DFT results

Crystal & Space group & System & Functional & Remark & Calculated band-gap energy [eV] & experimental value \\
\hline
YNi2Ge & - & (10-10) film, about 10 Å thick (on the ordered crystal's own axes), with Co for the outermost Ni & HSE06 & - & 0.0 & - \\
Sc-Ru-Au compound Sc3Ru2Au & P4/mmm, #123 & - & LAK & - & 0.0 & - \\
Ta-Nb-V-W compound TaNbVW & - & (110) surface slab, thickness of about 11 Å, with substitution of the outermost Nb by Mo & HSE12s & - & 0.0 & - \\
Zr6Ga2P (zirconium gallium phosphide) & P-62m, #189 & - & optB88-vdW & - & 0.0 & - \\
ZrW2Cr3N6 & P312 & - & sX-LDA & - & 0.0 & - \\
Er-Tl compound ErTl & Pm-3m, #221 & - & HISS & - & 0.0 & - \\
In2Ga3PAs4 & Imm2, #44 & - & PBEsol & doubtful: the gap is so narrow that the bands may be crossed or inverted & 0.1 & - \\
AsP3 & Pm & - & HSE06+D3(BJ) & doubtful: the cells may differ in a second way, such as a distortion that only some of them made, so their differences needn't come from the stated change & 0.0 & - \\
LiTiCo4Si2 (lithium titanium cobalt silicide) & P4/mmm, #123 & - & r2SCAN & - & 0.0 & - \\
V2MoCr & P4/mmm & (110) surface, 8.4 Å film & HSE06 & - & 0.0 & - \\
HfNb2B4 (hafnium niobium boride) & Immm, #71 & - & LDA & - & 0.0 & - \\
Hf2Ti3Ge4 (hafnium titanium germanide) & P21/c, #14 & - & HSE06 & - & 0.0 & - \\
YPt3P (yttrium platinum phosphide) & I4mm, #107 & - & HSE06 & - & 0.0 & - \\
NiHfAs2 (nickel hafnium arsenide) & P4/nmm, #129 & (100) surface plane, thickness t = 3.8 Å & LDA & - & 0.0 & - \\
Ge7C & P-43m & - & r2SCAN & - & 0.0 & - \\
MgSc5N6 (magnesium scandium nitride) & C2/m, #12 & - & HISS & - & 0.0 & - \\
IrSbP & P21/c, #14 & - & sX-LDA & - & 0.9 & - \\
TlSe-type thallium indium ditelluride(101) & - & thickness t = 5.4 Å & HSE06 & - & 1.5 & bulk TlInTe2 (I4/mcm): band gap = 0.86 eV (indirect) \\
VNiGe (vanadium nickel germanide) & P21/m, #11 & (010) surface plane, thickness t = 12.1 Å & HSE06 & - & 0.0 & - \\
Ti-In compound Ti2In5 & - & (100) surface slab, approximately 10 Å thick & HSE06 & - & 0.0 & - \\
Ca2CrN3 (calcium chromium nitride) & P-1, #2 & - & HISS & - & 2.6 & - \\
Sc-Pt-Zn compound ScPt2Zn & I-4m2, #119 & (100) surface plane, thickness t = 7.6 Å & HSEsol & - & 0.0 & - \\
Pd-Cu-Ga compound Pd3CuGa2 & P4/mmm, #123 & (101) surface plane, thickness t = 11.7 Å & HISS+SOC & - & 0.0 & - \\
Y5AuTe4 (yttrium gold telluride) & I4/m, #87 & (001) surface plane, thickness t = 6.1 Å & r2SCAN & - & 0.0 & - \\